{"compound": "monoclinic Mn2FeCoAs8", "space_group": "C2/m", "method": "MACE-MPA-0 (machine-learned potential)", "mean atomic volume [Å³/atom]": 16}
{"compound": "triclinic CdNSe2S", "space_group": "P-1", "method": "r2SCAN+D3(BJ)", "crystal density [g/cm³]": 5.245, "mean nearest-neighbour distance [Å]": 1.950, "lattice constant a [Å]": 5.959, "cell length b [Å]": 5.981, "cell length c [Å]": 7.308, "mean nearest-neighbour (NN) separation for selenium [Å]": 1.876}
{"compound": "hexagonal ordered CaCuP0.5As0.5", "space_group": "P-6m2", "system": "+0.8% strain applied along the [1-100] axis", "method": "DFT-r2SCAN", "mean atomic volume [Å³/atom]": 19}
{"compound": "orthorhombic La2Zn2Sn", "space_group": "Immm", "method": "DFT-PBEsol", "E_f [eV per atom]": -0.5}
{"compound": "SrPdO3", "space_group": "C2/m", "system": "on the lattice of BaPdO3", "method": "DFT (LDA)", "calculated direct gap Eg,dir [eV]": 1.498}
{"compound": "cubic TaTiW2", "space_group": "Fm-3m", "method": "DFT (LDA)", "E_f [eV per atom]": 0.0}
{"compound": "monoclinic ordered Hf0.5Zr0.5SeTe", "space_group": "Cm", "system": "biaxially strained by +3% in the (100) plane", "method": "r2SCAN+D3(BJ)", "longest Zr–neighbour distance in the first coordination sphere [Å]": 2.935, "strain perpendicular to the (100) plane [%]": -1.506}
{"compound": "MnAu2Ga", "space_group": "Fm-3m", "system": "+2.4% uniaxial strain along [110]", "method": "HISS", "mean atomic volume [Å³/atom]": 17}
{"compound": "orthorhombic In4Al2N3P3", "space_group": "C222", "method": "TM", "calculated band-gap energy [eV]": 0.0}
{"compound": "tetragonal Sc4BiSb3Te4", "space_group": "I4mm", "method": "vdW-DF-C09", "calculated band-gap energy [eV]": 0.0}
{"compound": "tetragonal TiNbMoAl", "space_group": "P4mm", "system": "[001]–[110] shear strain: +5.4%", "method": "DFT (LDA)", "DOS near EF (about ±0.2 eV) [states/eV per atom]": 0.472, "average vF [10⁵ m/s]": 3.044, "strain energy per atom [meV per atom]": 11.47, "shearing stress [GPa]": 4.271}
{"compound": "CaAgCu4", "space_group": "F-43m", "method": "vdW-DF3-opt2", "DOS near EF (about ±0.2 eV) [states/eV per atom]": 0.484}
{"compound": "trigonal Ce2N2Te", "space_group": "P-3m1", "method": "PET-OMat-S (machine-learned potential)", "Hill-averaged shear modulus GH [GPa]": 46.03, "polycrystalline Young's modulus (Hill) [GPa]": 117.9, "C11 [GPa]": 147.9, "C12 [GPa]": 69.19, "C13 [GPa]": 57.77, "C33 [GPa]": 142.6}
{"compound": "trigonal ordered Rb0.5Cs0.5ZnAs", "space_group": "P-3m1", "method": "DFT-HSE06", "E_f [eV per atom]": -0.5}
{"compound": "InAl3As3N", "space_group": "Pm", "method": "PET-MAD-S 1.6 (machine-learned potential)", "lowest optical phonon frequency at Γ (imaginary shown as negative) [cm^-1]": 21.83}
{"compound": "rhombohedral PbSiCSn", "space_group": "R3m", "method": "PET-OMat-S (machine-learned potential)", "C11 [GPa]": 88.96, "C12 [GPa]": 31.39, "C13 [GPa]": 39.86, "C33 [GPa]": 79.88, "C44 [GPa]": -3.23}
{"compound": "orthorhombic Ga2BP3", "space_group": "Cmc2_1", "system": "+0.75% strain applied along the [010] axis", "method": "MS0", "mean atomic volume [Å³/atom]": 17}
{"compound": "rhombohedral NaLi4NBr2", "space_group": "R-3m", "method": "PBEsol+D3(BJ)", "lowest optical phonon frequency at Γ (imaginary shown as negative) [cm^-1]": 76.18}
{"compound": "Mg2SnZn2Te5", "space_group": "Imm2", "method": "DFT-PBEsol", "lowest optical phonon frequency at Γ (imaginary shown as negative) [cm^-1]": 21.85, "one-third of the trace of the high-frequency dielectric tensor": 8.414, "polarization-averaged long-wavelength refractive index": 2.901}
{"compound": "MgAs2", "space_group": "I4122", "method": "DFT-PBEsol", "remark": "doubtful", "one-third of the trace of the high-frequency dielectric tensor": 11.96, "polarization-averaged long-wavelength refractive index": 3.459}
{"compound": "cubic Gd3ScN", "space_group": "Pm-3m", "method": "DFT-r2SCAN", "remark": "without LO-TO splitting", "highest optical phonon frequency at Γ [cm^-1]": 247}
{"compound": "Sc2In2GaN5", "space_group": "R3m", "method": "PET-OMAD-S+D3(BJ) (machine-learned potential)", "E_f [eV per atom]": -0.9}
{"compound": "orthorhombic Nb3Mo3Al2", "space_group": "Pmm2", "method": "DFT-r2SCAN", "crystal density [g/cm³]": 7.947, "mean nearest-neighbour distance [Å]": 2.587, "lattice constant a [Å]": 5.061, "cell length b [Å]": 5.067, "cell length c [Å]": 5.056, "mean distance between the niobium site and the 14 closest atoms [Å]": 2.943}
{"compound": "PoCl", "space_group": "C2/m", "system": "+0.75% biaxial strain in the (001) plane", "method": "DFT (LDA)", "remark": "doubtful: it relaxed to a cell whose proportions differ from the given one's by over 8%", "mean atomic volume [Å³/atom]": 28}
{"compound": "rhombohedral Rb3WO3F3", "space_group": "R3", "system": "[1-100]–[11-20] shear strain: +1.5%", "method": "r2SCAN+D3(BJ)", "one-third of the trace of the high-frequency dielectric tensor": 2.410, "polarization-averaged long-wavelength refractive index": 1.552}
{"compound": "tetragonal TlGa2AlAs4", "space_group": "I-42m", "method": "r2SCAN+SOC", "electron effective mass m* [mₑ]": 0.04}
{"compound": "cubic BaCaTiSnO6", "space_group": "F-43m", "method": "DFT (LDA)", "E_f [eV per atom]": -3.0}
{"compound": "triclinic ordered Cs0.75Rb0.25AsH", "space_group": "P1", "method": "DFT-HSE06", "remark": "without LO-TO splitting", "highest optical phonon frequency at Γ [cm^-1]": 2047}
{"compound": "tetragonal Ba2Y2LiAg3", "space_group": "I4mm", "method": "SevenNet-l3i5 (machine-learned potential)", "Hill-averaged shear modulus GH [GPa]": 11.78, "polycrystalline Young's modulus (Hill) [GPa]": 31.29, "maximum zone-centre vibrational frequency of the computational cell [cm^-1]": 286.9, "ΔH_mix relative to BaYAg2 (P4/mmm) and BaYLi2 (P4/mmm) [meV per atom]": -27.50, "VRH Poisson's ratio": 0.329, "longitudinal wave velocity of the polycrystalline aggregate [km s⁻¹]": 2.937}
{"compound": "triclinic Sc2BiSb5S12", "space_group": "P1", "method": "DFT-PBEsol", "remark": "doubtful", "hole effective mass (harmonic mean over directions) [mₑ]": 0.653}
{"compound": "tetragonal SrCa2Zn3", "space_group": "P4/mmm", "method": "DFT-HSE06", "lowest optical phonon frequency at Γ (imaginary shown as negative) [cm^-1]": 67.04}
{"compound": "Na2InScS4", "space_group": "P-3m1", "method": "r2SCAN0", "calculated band-gap energy [eV]": 3.8}